Q: What does r2SCAN give for BaTaO₃ (Pm3̄m, no. 221)?
A: The average self-force constant of Ba is 101 N/m, the average self-force constant of Ta is 408 N/m and the average self-force constant of O is 179 N/m.

Task: estimate the r2SCAN result for pentacopper silicide (Cu₅Si) (Cmmm, no. 65).
Answer: average self-force constant of Cu 113 N/m and average self-force constant of Si 107 N/m

Task: estimate the r2SCAN+U result for Mn₂CrV₃(PO₄)₆ (P1, no. 1).
Answer: average self-force constant of Mn 104 N/m, average self-force constant of Cr 380 N/m, average self-force constant of V 390 N/m, average self-force constant of P 968 N/m and average self-force constant of O 348 N/m

Task: estimate the r2SCAN+rVV10 result for BaSb₂O₄ (C2/m, no. 12).
Answer: average self-force constant of Ba 105 N/m, average self-force constant of Sb 315 N/m and average self-force constant of O 175 N/m

Q: What does r2SCAN give for Ag₃SeO₃F₃ (R3, no. 146)?
A: The average self-force constant of Ag is 56 N/m, the average self-force constant of Se is 579 N/m, the average self-force constant of O is 197 N/m and the average self-force constant of F is 67 N/m.

Q: What does r2SCAN give for ScMnGe (P-62m)?
A: The average self-force constant of Sc is 109 N/m, the average self-force constant of Mn is 111 N/m and the average self-force constant of Ge is 139 N/m.

Q: What does r2SCAN give for Y₄MnOSe₆ (P6₃mc, no. 186)?
A: The average self-force constant of Y is 117 N/m, the average self-force constant of Mn is 65 N/m, the average self-force constant of O is 143 N/m and the average self-force constant of Se is 97 N/m.

Q: What does r2SCAN+U give for Ba4Fe2WMoO12 (C2)?
A: The average self-force constant of Ba is 107 N/m, the average self-force constant of Fe is 138 N/m, the average self-force constant of W is 604 N/m, the average self-force constant of Mo is 539 N/m and the average self-force constant of O is 177 N/m.